{"compound": "CdZn4STe4", "space_group": "I-4", "method": "LDA+U", "directionally averaged hole effective mass (harmonic mean) [m₀]": 0.245}
{"compound": "MgCdInBi", "space_group": "Pmmm", "system": "-2.4% uniaxial strain along [001]", "method": "MACE-MPA-0 (machine-learned potential)", "remark": "doubtful: it relaxed to a cell whose proportions differ from the given one's by over 8%; without LO-TO splitting", "ω_max(Γ) [cm^-1]": 150}
{"compound": "δ1-MoN", "system": "+2.4% shear strain between [11-20] and [0001]", "method": "HSE06 hybrid DFT", "remark": "without LO-TO splitting", "ω_max(Γ) [cm^-1]": 548}
{"compound": "VTl2F4", "space_group": "I4/mmm", "system": "+2.4% biaxial strain in the (001) plane", "method": "rMS-RPBEl", "net spin moment [μB/atom]": 0.43}
{"compound": "CuNbAl2", "space_group": "#123", "method": "r2SCAN meta-GGA", "Debye temperature from elastic constants [K]": 538.1}
{"compound": "Zr4GaC2P", "space_group": "#187", "method": "DFT (PBEsol)", "cell parameter a [Å]": 3.360, "cell length c [Å]": 13.07, "calculated density [g/cm^3]": 6.361, "mean nearest-neighbour (NN) spacing [Å]": 2.430}
{"compound": "B2 FeSi", "method": "r2SCAN meta-GGA", "atomic volume [A^3/atom]": 10.2}
{"compound": "Ni3InSi2", "space_group": "#191", "method": "DFT (PBEsol)", "remark": "without LO-TO splitting", "ω_max(Γ) [cm^-1]": 393}